DFT results

## tetragonal Au₂YSi₂ in I4/mmm, No. 139, (001)-oriented single crystal, current in the (001) plane at 90° to [100], completely diffuse boundary scattering at the surfaces
r2SCAN + a Boltzmann size-effect model results
remark: not checked against measurements; its bulk resistivity comes from a calculation that missed its lab check
resistivity at 295 K for a film thickness of 5 nm: 29.5 μΩ cm
resistivity at 295 K for a film thickness of 10 nm: 24.5 μΩ cm
resistivity at 295 K for a film thickness of 20 nm: 21.6 μΩ cm

## hexagonal SnCu₃ in P6₃/mmc, No. 194, (0001) single crystal, transport along [11-20], fully diffuse surface scattering (p = 0)
r2SCAN + a Boltzmann size-effect model results
remark: not checked against measurements; its bulk resistivity comes from a calculation that missed its lab check
resistivity at 295 K for a film thickness of 5 nm: 14.0 μΩ cm
resistivity at 295 K for a film thickness of 10 nm: 11.2 μΩ cm
resistivity at 295 K for a film thickness of 20 nm: 9.49 μΩ cm

## cubic Rh in Fm-3m, No. 225, no grain boundaries, completely diffuse surface scattering, orientation average
RPBE + a Boltzmann size-effect model results
resistivity at 295 K for a film thickness of 5 nm: 8.16 μΩ cm
resistivity at 295 K for a film thickness of 10 nm: 6.54 μΩ cm
resistivity at 295 K for a film thickness of 20 nm: 5.71 μΩ cm
resistivity at 295 K for a film thickness of 50 nm: 5.24 μΩ cm

## hexagonal Rh₃LuB₂ in P6/mmm, No. 191, (10-11) single crystal, transport along [-12-10], fully diffuse surface scattering (p = 0)
r2SCAN + a Boltzmann size-effect model results
remark: not checked against measurements; its bulk resistivity comes from a calculation that missed its lab check
resistivity at 295 K for a film thickness of 5 nm: 139 μΩ cm
resistivity at 295 K for a film thickness of 10 nm: 113 μΩ cm
resistivity at 295 K for a film thickness of 20 nm: 100 μΩ cm

## Li2RhAl in F-43m, averaged over orientations, single crystal with fully diffuse surfaces
PBEsol + a Boltzmann size-effect model results
remark: not checked against measurements; its bulk resistivity comes from a calculation that missed its lab check
resistivity at 295 K for a film thickness of 5 nm: 15.7 μΩ cm
resistivity at 295 K for a film thickness of 10 nm: 11.5 μΩ cm
resistivity at 295 K for a film thickness of 20 nm: 9.22 μΩ cm
resistivity at 295 K for a film thickness of 50 nm: 7.84 μΩ cm

## B32 AlLi, no grain boundaries, completely diffuse surface scattering, orientation average
r2SCAN + a Boltzmann size-effect model results
remark: not checked against measurements; its bulk resistivity comes from a calculation that missed its lab check
resistivity at 295 K for a film thickness of 5 nm: 81.2 μΩ cm
resistivity at 295 K for a film thickness of 10 nm: 61.1 μΩ cm
resistivity at 295 K for a film thickness of 20 nm: 49.9 μΩ cm
resistivity at 295 K for a film thickness of 50 nm: 42.8 μΩ cm

## MgAu2Ga in P63/mmc, (10-11) top surface, current in that plane and perpendicular to [-12-10], single crystal with fully diffuse surfaces
r2SCAN + a Boltzmann size-effect model results
remark: not checked against measurements; its bulk resistivity comes from a calculation that missed its lab check
resistivity at 295 K for a film thickness of 5 nm: 45.5 μΩ cm
resistivity at 295 K for a film thickness of 10 nm: 31.8 μΩ cm
resistivity at 295 K for a film thickness of 20 nm: 24.4 μΩ cm

## LiPt in P-6m2, (10-10) top surface, current along [-12-10], single crystal with fully diffuse surfaces
r2SCAN + a Boltzmann size-effect model results
remark: not checked against measurements; its bulk resistivity comes from a calculation that missed its lab check
resistivity at 295 K for a film thickness of 5 nm: 7.96 μΩ cm
resistivity at 295 K for a film thickness of 10 nm: 5.96 μΩ cm
resistivity at 295 K for a film thickness of 20 nm: 4.78 μΩ cm

## cubic AlOs in Pm-3m, No. 221, (001) single crystal, transport along [100], fully diffuse surface scattering (p = 0)
r2SCAN + a Boltzmann size-effect model results
remark: not checked against measurements; its bulk resistivity comes from a calculation that missed its lab check
resistivity at 295 K for a film thickness of 5 nm: 9.88 μΩ cm
resistivity at 295 K for a film thickness of 10 nm: 8.19 μΩ cm
resistivity at 295 K for a film thickness of 20 nm: 7.30 μΩ cm

## Heusler AlTiCu₂, no grain boundaries, completely diffuse surface scattering, orientation average
PBEsol + a Boltzmann size-effect model results
remark: not checked against measurements; its bulk resistivity comes from a calculation that missed its lab check
resistivity at 295 K for a film thickness of 5 nm: 27.4 μΩ cm
resistivity at 295 K for a film thickness of 10 nm: 21.7 μΩ cm
resistivity at 295 K for a film thickness of 20 nm: 18.8 μΩ cm
resistivity at 295 K for a film thickness of 50 nm: 17.2 μΩ cm

## LaPd in Cmcm, averaged over orientations, single crystal with fully diffuse surfaces
r2SCAN + a Boltzmann size-effect model results
remark: not checked against measurements; its bulk resistivity comes from a calculation that missed its lab check
resistivity at 295 K for a film thickness of 5 nm: 36.7 μΩ cm
resistivity at 295 K for a film thickness of 10 nm: 30.0 μΩ cm
resistivity at 295 K for a film thickness of 20 nm: 26.7 μΩ cm
resistivity at 295 K for a film thickness of 50 nm: 24.9 μΩ cm

## tetragonal BiLi in P4/mmm, No. 123, (101) single crystal, transport along [010], fully diffuse surface scattering (p = 0)
r2SCAN + a Boltzmann size-effect model results
remark: not checked against measurements; its bulk resistivity comes from a calculation that missed its lab check
resistivity at 295 K for a film thickness of 5 nm: 13.5 μΩ cm
resistivity at 295 K for a film thickness of 10 nm: 11.6 μΩ cm
resistivity at 295 K for a film thickness of 20 nm: 10.7 μΩ cm

## α-ThSi2-type LaSi₂, no grain boundaries, completely diffuse surface scattering, orientation average
r2SCAN + a Boltzmann size-effect model results
remark: not checked against measurements; its bulk resistivity comes from a calculation that missed its lab check
resistivity at 295 K for a film thickness of 5 nm: 37.2 μΩ cm
resistivity at 295 K for a film thickness of 10 nm: 29.9 μΩ cm
resistivity at 295 K for a film thickness of 20 nm: 26.2 μΩ cm
resistivity at 295 K for a film thickness of 50 nm: 24.1 μΩ cm

## D022 Pd₃Nb, (100) single crystal, transport along [010], fully diffuse surface scattering (p = 0)
r2SCAN + a Boltzmann size-effect model results
remark: not checked against measurements; its bulk resistivity comes from a calculation that missed its lab check
resistivity at 295 K for a film thickness of 5 nm: 20.1 μΩ cm
resistivity at 295 K for a film thickness of 10 nm: 16.1 μΩ cm
resistivity at 295 K for a film thickness of 20 nm: 13.7 μΩ cm

## beta′-ZnAg, (110)-oriented single crystal, current in the (110) plane at 90° to [001], completely diffuse boundary scattering at the surfaces
r2SCAN + a Boltzmann size-effect model results
remark: not checked against measurements; its bulk resistivity comes from a calculation that missed its lab check
resistivity at 295 K for a film thickness of 5 nm: 11.9 μΩ cm
resistivity at 295 K for a film thickness of 10 nm: 8.94 μΩ cm
resistivity at 295 K for a film thickness of 20 nm: 7.19 μΩ cm

## fcc Pb, (111) single crystal, transport along [10-1], fully diffuse surface scattering (p = 0)
r2SCAN + a Boltzmann size-effect model results
remark: the phonons aren't converged; the lattice has imaginary phonons at 295 K in one or more functionals
resistivity at 295 K for a film thickness of 5 nm: 26.5 μΩ cm
resistivity at 295 K for a film thickness of 10 nm: 21.9 μΩ cm
resistivity at 295 K for a film thickness of 20 nm: 19.7 μΩ cm